Q: What does r2SCAN give for the (102) tetragonal Ru2Ge3 surface (remark: may be polar)?
A: The surface energy is 1.57 J m-2.

Q: What does PBEsol give for the (105) α-MoB surface?
A: The surface energy is 3.36 J m-2.

Q: What does r2SCAN give for the (10-10) surface of Zr2PbC (space group P63/mmc)?
A: The surface energy is 1.48 J m-2.

Q: What does r2SCAN give for the (01-11) surface of Sr2(CN2)F2 (space group P-3m1)?
A: The surface energy is 0.41 J m-2.

Task: estimate the r2SCAN result for the (01-12) rhombohedral Sc8N5 surface (space group R-3m).
Answer: surface energy 1.31 J m-2

Q: What does r2SCAN give for the (210) cubic In3S4 surface (space group Fd-3m)?
A: The surface energy is 0.14 J m-2.

Task: estimate the r2SCAN result for the (111) cubic HfTiW4 surface (space group F-43m).
Answer: surface energy 3.31 J m-2

Q: What does r2SCAN give for the (100) Aurivillius-phase SrBi2Ta2O9 surface (space group Cmc21)?
A: The surface energy is 0.95 J m-2.

Q: What does r2SCAN give for the (110) surface of GdCo4B4 (space group P42/nmc)?
A: The surface energy is 2.30 J m-2.

Task: estimate the r2SCAN result for the (10-10) hexagonal Sc3Pt2In3 surface (space group P-62m).
Answer: surface energy 1.31 J m-2

Task: estimate the r2SCAN+rVV10 result for the (0001) trigonal CaMg2As2 surface (space group P-3m1).
Answer: surface energy 0.82 J m-2

Task: estimate the r2SCAN+rVV10 result for the (010) surface of CaAl2O4 (space group P21/m).
Answer: surface energy 1.29 J m-2